Calculated properties

amorphous SiO2 with 4.1 Si-CH3 per nm², surface C atom (bonded to 3 H, and to C of the adsorbate; 0.1 Å above the adsorbate-free surface's top heavy atom) beside reacted hexafluoroacetylacetone (enol) (turned into C6H5F6O2 (with CH3 from the slab, on Si)), coverage 0.69 per nm² | r²SCAN+rVV10 (remark: one small patch, and a learned potential made the glass; other products may be lower) | shortest C–H bond length 1.08 Å | longest C–H bond 1.09 Å | length of the C–C bond to the adsorbate 1.53 Å
adsorbate-free Mo(110), C atom (in C4H12NSi; bonded to 3 H and Si; C-Si 1.91 Å) of reacted SiMe3(NMe2) (split into C4H12NSi (on Mo) and CH3 (on Mo)), coverage 0.89 per nm² | r²SCAN+rVV10 (remark: other products may be lower) | shortest C–H bond length 1.09 Å | longest C–H bond 1.12 Å | vertical distance above the highest heavy atom of the adsorbate-free surface 2.8 Å
hydroxylated (-111) surface of monoclinic HfO2 with 2.3 terminal and 2.3 bridging OH groups per nm², C atom (in C8H25N4Sn; bonded to 3 H and N; one of 8 alike) of reacted Sn(NMe2)4 (turned into C8H25N4Sn (with H from the slab, on Hf and O)), coverage 0.76 per nm² | r²SCAN+rVV10 (remark: other products may be lower) | shortest C–H bond length 1.09 Å | longest C–H bond 1.10 Å | d(C–N) 1.47 Å | vertical distance above the highest heavy atom of the adsorbate-free surface 1.5 Å
bare Ru(0001), C atom (bonded to 3 H and N; C-N 1.45 Å; one of 4 alike) of intact adsorbed Sn(NMe2)4, coverage 0.99 per nm² | r²SCAN+rVV10 (remark: partly dissociated, with a bond stretched by over 18%; at best metastable, as a reacted form is lower) | shortest C–H bond length 1.10 Å | longest C–H bond 1.12 Å | vertical distance above the highest heavy atom of the adsorbate-free surface 2.7 Å